When P-6m2 TaN(10-10)/I-43d Bi4Si3O12(110) is calculated with r2SCAN+rVV10 with HSE06 band edges (remark: this method failed a lab check: a barrier's change between two metals on one substrate), the Schottky barrier height for electrons is 1.54 eV.